CsF(100) (Fm-3m)/BaZrO3(100) (Pm-3m) stack / r²SCAN+rVV10 with HSE06 band edges / valence offset (film less substrate) -2.15 eV / conduction offset (film less substrate) 0.514 eV
InN(10-10) (P6_3mc) deposited on CaPtF6(01-12) (R-3) / r²SCAN+rVV10 / work of separation 1.00 J/m² / shortest distance across 2.20 Å / interface dipole -0.442 eV
Cmcm ZrSi2(001) on P-43m Cu3NbS4(110) / r²SCAN+rVV10 (remark: this method failed a lab check: work of separation) / work of separation 1.43 J/m²
GaP(110) (F-43m)/ZrCoBi(110) (F-43m) stack / r²SCAN+rVV10 with HSE06 band edges / valence offset (film less substrate) -0.213 eV / conduction offset (film less substrate) 0.705 eV